We ran PBEsol on the chromium aluminum carbide Cr₅Al₂C₃ [R3̄m, no. 166] and found that its density of electronic states g(E) within roughly 0.2 eV on either side of the Fermi level is 0.912 states/eV per atom, its spin polarisation in the vicinity of the Fermi level is 9.78 % and its maximum local spin moment is 0.582 Bohr magnetons.

We ran PBEsol on intermetallic MgPd₆In [P4/mmm, no. 123] (remark: without LO-TO splitting) and found that its top zone-centre optical mode is 267 cm-1.

We ran PET-OMAD-S (machine-learned potential) on the indium aluminum antimonide InAlSb₂ [R3m, no. 160] (+2% biaxial strain in the (0001) plane) and found that its cell volume per atom is 33 Å³ per atom.

When TaCoSi [P-42m] is calculated with r²SCAN+rVV10, the density of electronic states g(E) within roughly 0.4 eV on either side of the Fermi level is 0.338 states/eV per atom and the E − E(F4̄3m ordering) is 367.8 meV per atom.

When FrKAlAgCl6 [F-43m] is calculated with r2SCAN, the median optical excitation energy is 10.12 eV.

We ran PBEsol+DMFT on Zr8Co2N [C2/m] (+1.2% uniaxial strain along [010]) and found that its largest screened d-shell local moment in the paramagnetic phase is 0.088 Bohr magnetons, its largest instantaneous d-electron local moment is 1.442 Bohr magnetons and its quasiparticle mass enhancement is 1.054.

When manganese distannide [P4/mmm, no. 123] is calculated with PET-OMat-S (machine-learned potential) (remark: not the ground state), the bulk modulus K is 30 GPa.

When gallium vanadate [P2/c, no. 13] (on the lattice of GaTaO4) is calculated with WC, the calculated minimum direct band gap is 1.408 eV.

When intermetallic VZnGa [P6₃/mmc, no. 194] is calculated with PBEsol+SOC, the total magnetic moment per atom is 0.4 μ_B/atom.

We ran r2SCAN on the lithium copper iodide Li₃CuI₄ [Amm2, no. 38] and found that its CBM effective mass is 0.29 m_0.

When SrMoF6 [R-3] is calculated with CHGNet 0.3.0 (machine-learned potential), the single-crystal elastic constant C44 is 18.66 GPa, the Poisson's ratio from the Hill-averaged bulk and shear moduli is 0.275, the longitudinal acoustic velocity (polycrystalline average) is 3.062 km s⁻¹, the S-wave velocity of the polycrystalline material is 1.706 km s⁻¹ and the Debye temperature from elastic constants is 205.6 K.

When Mn5Fe4Ni [P4/mmm] is calculated with PET-OMat-S (machine-learned potential), the heat of formation is 0.1 eV/atom.

We ran r2SCAN on BaEuCu₂Se₂F₂ [P4mm, no. 99] and found that its total magnetic moment per atom is 0.9 μ_B/atom.

When the manganese palladium phosphide MnPdP [P6̄2m, no. 189] (spins 120° order) is calculated with HSE12s (remark: doubtful: the result may owe much to the strain of another method's geometry), the ΔE vs. the calculation with initially parallel spins is 96.83 meV per Mn atom.

Measurements on unstrained ZnTiO3 (R-3) find a band gap of 3.1 eV. We ran PBEsol on ilmenite-type zinc metatitanate [R3̄, no. 148] (-1% uniaxial strain along [0001]) and found that its calculated band-gap energy is 3.0 eV.

We ran M06-2X on chalcopyrite magnesium germanium arsenide and found that its calculated band-gap energy is 3.9 eV.